First-principles data

crystal, space group, case, method, calculated band gap [eV]
LiFeAsO4, Pnma, on the lattice of LiFePO4, rSCAN, 0.35
In3Na5O4, I4/mmm, -, DFT-PBEsol, 0.00